DFT results

Within optB88-vdW, a (101)-oriented tetragonal NbRu₃Ge₂ surface in P4/mmm (5.7 Å film) is found to have a mean density of states in a window of roughly ±0.2 eV centred on EF of 0.764 states/eV per atom.

triclinic ordered Zr₀.₅Ti₀.₅Se₃ in P-1 was studied in HSE06+D3, where its calculated E_gap equals 0.94 eV.

rhombohedral Sc₃InO₆ in R-3 was studied in HSE06, where its calculated widest band gap in the vicinity of the Fermi level equals 6.057 eV and its calculated E_LUMO − E_HOMO equals 6.057 eV.

monoclinic Al₆N₄AsP in Cm was studied in PBEsol, where its CBM effective mass equals 0.36 m_0.

Within r2SCAN, germanium-site arsenic in trigonal SrInGeH in P3m1 (1 in 9) is found to have a lattice parameter along the a axis of 4.444 Å, a c of 5.143 Å, an average distance from the dopant site to its 3 nearest neighbors of 2.712 Å and a per-atom volume change ΔV/V0 of 0.213 %.

Within HSE12+SOC, hexagonal CaPt₃Ga₂ in P6/mmm is found to have a volume of 17.7 Å³/atom.

Within WC, a neutral Y-on-Pt antisite in La2YPt2 in P4/mbm (30-atom cell) is found to have a mean density of states in a window of roughly ±0.4 eV centred on EF of 1.042 states/eV per atom.

Within MS1, chlorine-site bromine in a sheet of CoO₈Cl₂ (1 in 6) is found to have an electron affinity of 5.56 eV.

a (11-20)-oriented rhombohedral HgBiAs surface in R3m (4.0 Å film) was studied in PBEsol (remark: doubtful), where its mean density of states in a window of roughly ±0.2 eV centred on EF equals 0.520 states/eV per atom.

Within HSEsol, a (100)-oriented tetragonal Zr₂Ni₂Sn surface in P4₂/mnm (3.5 Å film) (remark: doubtful: it includes the strain energy of another functional's geometry) is found to have a surface formation energy of 2.17 J/m^2.

rhombohedral SrCu₃ in R-3m was studied in rev-vdW-DF2 (remark: doubtful: it includes the strain energy of another functional's geometry), where its formation energy from the elements equals -0.09 eV per atom.

Within BEEF-vdW, Bi substituting for Ga in wurtzite GaAs in P63mc (1 in 18) (remark: doubtful: it includes the strain energy of another functional's geometry) is found to have an energy of substitution of 1.93 eV.

a (110)-oriented tetragonal MgSc₃Au₂ surface in P4/mmm (9.7 Å film) was studied in PET-OMat-S (machine-learned potential), where its surface formation energy equals 1.05 J/m^2.

Within HSE06, oxygen-site fluorine (6-fold site) in orthorhombic RbSr₂BiO₅ in Immm (1 in 20) (remark: doubtful: it includes the strain energy of another functional's geometry) is found to have an energy of substitution of -0.46 eV.

The (010) surface of BaCaSi in Pnma (10.0 Å film) was studied in HSE06, where its calculated E_gap equals 0.67 eV.

A 2D sheet of monoclinic ordered Hf₀.₅Ti₀.₅Te₂ in P2/m (1 layer) was studied in r2SCAN+D3(BJ), where its cleavage energy equals 0.39 J/m^2.

a (110)-oriented orthorhombic LaInOSe₂ surface in Aem2 (5.3 Å film) was studied in r2SCAN, where its electron affinity equals 3.29 eV.

Within TM, trigonal Pd₂TeSe₆ in P-31m is found to have a mean density of states in a window of roughly ±0.4 eV centred on EF of 0.480 states/eV per atom.

Aluminum-site cadmium (4-fold site) in orthorhombic Ba₇Al₄Ge₉ in Fmm2 (1 in 8) was studied in PBEsol, where its mean density of states in a window of roughly ±0.4 eV centred on EF equals 0.355 states/eV per atom.

rhombohedral ordered Hf₀.₂₅Zr₀.₇₅S₂ in R-3m was studied in rev-vdW-DF2, where its CBM effective mass equals 0.45 m_0.

K2NiF4-type Ba₂ZrO₄ was studied in TASK, where its calculated widest band gap in the vicinity of the Fermi level equals 4.249 eV and its calculated E_LUMO − E_HOMO equals 4.249 eV.

Within r2SCAN, a neutral yttrium-on-calcium antisite defect in tetragonal CaYSe₂F in P4/nmm (30-atom cell) is found to have an average outward displacement of the defect's nearest neighbors of -0.078 Å and a maximum displacement of a host atom from its unrelaxed position of 0.123 Å.

A neutral Ga-on-Mg antisite (next to 8 Au, 2 Ga and 4 Mg) in Mg5Au6Ga in C2/m (24-atom cell) was studied in PBEsol (remark: doubtful), where its mean density of states in a window of roughly ±0.4 eV centred on EF equals 0.329 states/eV per atom.

Within HSE06, silver-site cadmium in hexagonal AgCuFe₂O₄ in P-6m2 (1 in 4) is found to have a calculated widest band gap in the vicinity of the Fermi level of 0.759 eV, a calculated E_LUMO − E_HOMO of 0.000 eV, a net spin magnetisation per cell of 39 μ_B and a maximum local spin moment of 4.206 μ_B.